compound & space group & system & functional & remark & result & expt. \\
\hline
LaIrBiO$_{6}$ & P$\bar{3}$1c, #163 & on the lattice of LaIrSbO6 & GGA-PBEsol & - & density of states within about 0.4 eV of the Fermi level 0.437 states/eV per atom; spin polarisation near the Fermi level -29.60 %; largest spin moment on one atom 0.604 μB & - \\
Ca$_{2}$FePtO$_{6}$ & R$\bar{3}$, #148 & - & GGA-PBEsol & - & formation energy -1.83 eV per atom & - \\
LiInO$_{2}$ & R$\bar{3}$m, #166 & - & HSE & - & theoretical smallest direct gap 3.406 eV & - \\
Au$_{4}$AgGa & Cmmm, #65 & - & GGA-PBEsol & - & volume 16.7 Å³ per atom & - \\
Au$_{2}$Si & Fm$\bar{3}$m, #225 & - & GGA-PBEsol & - & elastic constant C44 31.87 GPa; Poisson's ratio (Hill average) 0.394; longitudinal speed of sound in a polycrystal 3.705 km/s; transverse speed of sound in a polycrystal 1.550 km/s; elastic Debye temperature 200.0 K & - \\
BaSc$_{2}$Te$_{4}$O$_{12}$ & P$\bar{1}$, #2 & - & mBEEF & - & theoretical smallest direct gap 4.132 eV & - \\
MgV$_{5}$O$_{12}$ & C2, #5 & -2% uniaxial strain along [100] & HSE & - & longest distance from Mg to its first shell of neighbours 2.174 Å; mean transverse strain 0.633 % & - \\
B$_{4}$N$_{2}$PAs & Cm, #8 & on the lattice of B4N2PSb & vdW-DF-cx & - & density of states within about 0.2 eV of the Fermi level 0.204 states/eV per atom & - \\
La$_{2}$Pd$_{2}$Ag & Cmmm, #65 & - & DFT-LDA & - & density of states within about 0.2 eV of the Fermi level 0.699 states/eV per atom & - \\
Ir$_{3}$Co$_{4}$Rh & P4mm, #99 & - & MACE-MPA-0 (machine-learned potential) & - & volume 12.8 Å³ per atom & - \\
Ni$_{4}$N$_{3}$ & I4/mmm, #139 & - & RPA@PBEsol & doubtful: it includes the strain energy of another functional's geometry & formation energy 0.46 eV per atom & - \\
WCo4Rh4 & Cm & -1% biaxial strain in the (100) plane & GGA-PBEsol & - & density of states within about 0.2 eV of the Fermi level 1.354 states/eV per atom; spin polarisation near the Fermi level -25.93 %; largest spin moment on one atom 1.288 μB; mean in-plane stress, positive in tension -5.177 GPa & - \\
NaRhF6 & R-3 & +1% biaxial strain in the (0001) plane, other dimensions held & GGA-PBEsol & - & magnetic moment 0.25 μB per atom & - \\
CrSi$_{2}$ & P4/mmm, #123 & - & r²SCAN & not the ground state & elastic constant C12 64.71 GPa; elastic constant C13 100.7 GPa; elastic constant C33 361.2 GPa; elastic constant C44 134.1 GPa; largest spin moment on one atom 1.946 μB; Poisson's ratio (Hill average) 0.218 & CrSi2 (P6222): Poisson's ratio = 0.18 \\
BaLa$_{2}$Nb$_{2}$O$_{9}$ & I4/mmm, #139 & - & PBE0 & - & theoretical band gap 3.75 eV & - \\
Ti2TaNi & Ama2 & - & HSE & - & density of states within about 0.2 eV of the Fermi level 0.469 states/eV per atom & - \\
ZrTiCo2 & P42/mmc & - & r²SCAN & - & magnetic moment 0.48 μB per atom & - \\
CoNi4 & R-3m & +1.2% uniaxial strain along [0001] & EAM (force field) & - & energy relative to the unstrained cell 1.573 meV/atom; uniaxial stress, positive in tension 3.792 GPa & - \\
InAlBi$_{2}$ & Amm2, #38 & - & r²SCAN & doubtful: it includes the strain energy of another functional's geometry & energy relative to the I-42d order 9.138 meV/atom & - \\
CaGeS$_{2}$O$_{8}$ & R$\bar{3}$m, #166 & - & r²SCAN & - & lattice constant a 5.399 Å; lattice constant c 17.25 Å; density 3.487 g/cm³; mean distance to the nearest neighbour 1.626 Å & - \\
NaCl-type ZnSe & - & at 4 GPa & HSE & - & density of states within about 0.2 eV of the Fermi level 0.141 states/eV per atom & - \\
wolframite-type NiMoO$_{4}$ & P2/c, #13 & at 10 GPa & PET-OMat-S (machine-learned potential) & - & volume 10.3 Å³ per atom & - \\
SrCaY4O8 & Amm2 & - & r²SCAN & - & volume 14.5 Å³ per atom & - \\
HfO$_{2}$ & Pa$\bar{3}$, #205 & on the lattice of PtO2 & MVS & - & median energy of the optical transitions 10.77 eV & - \\
MgLuCu$_{2}$ & P4/mmm, #123 & - & r²SCAN-L & - & theoretical band gap 0.00 eV & - \\
InB$_{2}$N$_{3}$ & P6$_{3}$/m, #176 & at 3 GPa & rVV10 & doubtful & hole mass (harmonic mean over directions) 1.623 m_e & - \\
Cd$_{3}$Zn$_{2}$Te$_{5}$ & Cm, #8 & -0.8% biaxial strain in the (100) plane & GGA-PBEsol & - & energy relative to the unstrained cell 1.018 meV/atom; mean in-plane stress, positive in tension -0.589 GPa & - \\
MgScSn$_{6}$ & P4/mmm, #123 & - & GGA-PBEsol & doubtful & density of states within about 0.2 eV of the Fermi level 0.448 states/eV per atom & - \\
UOsGa$_{5}$ & P4/mmm, #123 & - & HSE & - & magnetic moment 0.00 μB per atom & - \\
Zr$_{2}$Ag$_{2}$Mg$_{3}$Sn & Fmmm, #69 & - & r²SCAN & - & density 6.001 g/cm³; mean distance to the nearest neighbour 2.974 Å; lattice constant a 8.244 Å; lattice constant b 8.576 Å; lattice constant c 9.234 Å; mean distance from the Mg site to its 12 nearest neighbours 3.073 Å & - \\
TaRu2Ni3Al4 & P4mm & - & r²SCAN & - & theoretical band gap 0.00 eV & - \\
BaAuCdGe$_{2}$ & I$\bar{4}$m2, #119 & - & GGA-PBEsol & - & volume 22.8 Å³ per atom & - \\